Calculated properties

Task: estimate the r²SCAN+rVV10 result for strontium scandium oxide (Sr2Sc2O5) (space group C2/m, #12) (remark: doubtful: it includes the strain energy of another functional's geometry).
Answer: formation energy from the elements -3.5 eV per atom